Calculated properties

formula	space group	method	result
C16H40Br6Mg4O5	I-4	r2SCAN+rVV10	electrons per atom (filled shells, H 1s) 0.7; band centre from the valence band top (filled shells, H 1s) -4.38 eV; electrons per atom (filled shells, C 2p) 3.1; band centre from the valence band top (filled shells, C 2p) -4.21 eV; electrons per atom (filled shells, O 2p) 4.8; band centre from the valence band top (filled shells, O 2p) -3.23 eV
rubidium yttrium mercury chloride (RbYHgCl6)	P-31c	r2SCAN+rVV10	energy of formation -1.99 eV/atom
Cu6NiGeS8	F-43m	r2SCAN	mean Bader basin volume (Cu) 12.9 Å³; mean Bader basin volume (Ni) 12.0 Å³; mean Bader basin volume (Ge) 13.0 Å³; mean Bader basin volume (S) 22.1 Å³
F1 Rh1 S1	P3m1	r2SCAN+rVV10	bulk over shear modulus 1.68; longitudinal sound speed 4.29 km/s; transverse sound speed 2.47 km/s; mean sound speed 2.74 km/s; Debye temperature 332 K; minimum lattice thermal conductivity 0.85 W/(m K)
intermetallic NbVCrRu	P4mm	r2SCAN	electrons per atom (filled shells, Nb 4d) 4.2; band centre from the Fermi level (filled shells, Nb 4d) -2.91 eV; electrons per atom (filled shells, V 3d) 3.8; band centre from the Fermi level (filled shells, V 3d) -2.28 eV; electrons per atom (filled shells, Cr 3d) 5.2; band centre from the Fermi level (filled shells, Cr 3d) -1.90 eV
strontium scandium nickel arsenide (Sr2ScNi3As4)	P-4m2	r2SCAN	volume 18.8 Å³/atom
intermetallic Ba3Mg7Pt4	C2/m	r2SCAN	states at Fermi level with spin-orbit coupling 0.41 per eV per atom
cesium cerium tin selenide (CsCeSnSe3)	P2_1/m	r2SCAN+rVV10	net moment 0.17 μB/atom